Calculated properties

r2SCAN+rVV10 shifted to the HSE06 gap predicts that Cs2SnI3Cl (Immm, #71) has a calculated absorption edge offset above E_g of 0.00 eV, a photon energy hν at the 10 per micron onset of direct absorption of 2.02 eV, a 589 nm absorption coefficient due to k-conserving transitions of 10 per μm and an ideal solar cell efficiency for a 0.5 μm thick absorber with direct absorption only of 33.6 %.
r2SCAN shifted to the HSE06 gap gives FeGeOSe (Pca21, #29) a calculated absorption edge offset above E_g of 0.18 eV, a photon energy hν at the 10 per micron onset of direct absorption of 2.59 eV, a 589 nm absorption coefficient due to k-conserving transitions of 0.00 per μm and an ideal solar cell efficiency for a 0.5 μm thick absorber with direct absorption only of 13.7 %.
r2SCAN shifted to the HSE06 gap + spin-orbit coupling predicts that Ca2ZnBiSb (Pmmn, #59) has a calculated absorption edge offset above E_g of 0.17 eV, a photon energy hν at the 10 per micron onset of direct absorption of 1.58 eV, a 589 nm absorption coefficient due to k-conserving transitions of 35 per μm and an ideal solar cell efficiency for a 0.5 μm thick absorber with direct absorption only of 1.4 %.
r2SCAN+U shifted to the HSE06 gap predicts that MnFeO3 (Ibca, #73) has a calculated absorption edge offset above E_g of 0.32 eV, a photon energy hν at the 10 per micron onset of direct absorption of 3.47 eV, a 589 nm absorption coefficient due to k-conserving transitions of 0.00 per μm and an ideal solar cell efficiency for a 0.5 μm thick absorber with direct absorption only of 6.1 %.
r2SCAN shifted to the HSE06 gap gives Sr3GaN3 (P63/m, #176) a calculated absorption edge offset above E_g of 0.32 eV, a photon energy hν at the 10 per micron onset of direct absorption of 2.69 eV, a 589 nm absorption coefficient due to k-conserving transitions of 5.6 per μm and an ideal solar cell efficiency for a 0.5 μm thick absorber with direct absorption only of 21.7 %.
r2SCAN+rVV10 shifted to the HSE06 gap gives CsNa2Bi (P-3m1, #164) a calculated absorption edge offset above E_g of 0.19 eV, a photon energy hν at the 10 per micron onset of direct absorption of 1.68 eV, a 589 nm absorption coefficient due to k-conserving transitions of 19 per μm and an ideal solar cell efficiency for a 0.5 μm thick absorber with direct absorption only of 11.5 %.
r2SCAN+rVV10 shifted to the HSE06 gap predicts that NdSe2 (P21/c) (remark: 4f levels left out) has a calculated absorption edge offset above E_g of 1.34 eV, a photon energy hν at the 10 per micron onset of direct absorption of 1.81 eV and an ideal solar cell efficiency for a 0.5 μm thick absorber with direct absorption only of 3.1 %.
r2SCAN+rVV10 shifted to the HSE06 gap predicts that Np2O5Cl4 (P-1, #2) has a calculated absorption edge offset above E_g of 0.07 eV, a photon energy hν at the 10 per micron onset of direct absorption of 2.41 eV, a 589 nm absorption coefficient due to k-conserving transitions of 0.00 per μm and an ideal solar cell efficiency for a 0.5 μm thick absorber with direct absorption only of 16.2 %.
r2SCAN+rVV10 shifted to the HSE06 gap gives Tl3Bi3NpS8 (R-3m) a calculated absorption edge offset above E_g of 0.49 eV, a photon energy hν at the 10 per micron onset of direct absorption of 2.49 eV, a 589 nm absorption coefficient due to k-conserving transitions of 3.6 per μm and an ideal solar cell efficiency for a 0.5 μm thick absorber with direct absorption only of 20.2 %.
r2SCAN shifted to the HSE06 gap gives Li3Np2PuSe6 (C2/m, #12) a calculated absorption edge offset above E_g of 0.38 eV, a photon energy hν at the 10 per micron onset of direct absorption of 1.80 eV, a 589 nm absorption coefficient due to k-conserving transitions of 15 per μm and an ideal solar cell efficiency for a 0.5 μm thick absorber with direct absorption only of 21.8 %.
r2SCAN+rVV10 shifted to the HSE06 gap predicts that MgHg3Te4 (Pmn21, #31) has a calculated absorption edge offset above E_g of 0.06 eV, a photon energy hν at the 10 per micron onset of direct absorption of 2.26 eV, a 589 nm absorption coefficient due to k-conserving transitions of 8.6 per μm and an ideal solar cell efficiency for a 0.5 μm thick absorber with direct absorption only of 25.4 %.
r2SCAN+rVV10 shifted to the HSE06 gap gives Cs3La3US8 (R-3m) a calculated absorption edge offset above E_g of 0.04 eV, a photon energy hν at the 10 per micron onset of direct absorption of 4.73 eV, a 589 nm absorption coefficient due to k-conserving transitions of 0.00 per μm and an ideal solar cell efficiency for a 0.5 μm thick absorber with direct absorption only of 7.9 %.
r2SCAN+rVV10 shifted to the HSE06 gap gives Ba2SrSb2 (P21/c, #14) a calculated absorption edge offset above E_g of 0.06 eV, a photon energy hν at the 10 per micron onset of direct absorption of 2.19 eV, a 589 nm absorption coefficient due to k-conserving transitions of 7.3 per μm and an ideal solar cell efficiency for a 0.5 μm thick absorber with direct absorption only of 24.6 %.
r2SCAN+U+rVV10 shifted to the HSE06 gap gives RbKVCl6 (C2, #5) a calculated absorption edge offset above E_g of 0.27 eV, a photon energy hν at the 10 per micron onset of direct absorption of 3.41 eV, a 589 nm absorption coefficient due to k-conserving transitions of 0.00 per μm and an ideal solar cell efficiency for a 0.5 μm thick absorber with direct absorption only of 7.5 %.
r2SCAN+rVV10 shifted to the HSE06 gap gives LiInNpBr6 (P-31c, #163) a calculated absorption edge offset above E_g of 0.14 eV, a photon energy hν at the 10 per micron onset of direct absorption of 1.72 eV, a 589 nm absorption coefficient due to k-conserving transitions of 4.1 per μm and an ideal solar cell efficiency for a 0.5 μm thick absorber with direct absorption only of 23.7 %.
r2SCAN shifted to the HSE06 gap predicts that Li3Mn2US6 (C2/m, #12) has a calculated absorption edge offset above E_g of 0.14 eV, a photon energy hν at the 10 per micron onset of direct absorption of 2.33 eV, a 589 nm absorption coefficient due to k-conserving transitions of 0.00 per μm and an ideal solar cell efficiency for a 0.5 μm thick absorber with direct absorption only of 17.8 %.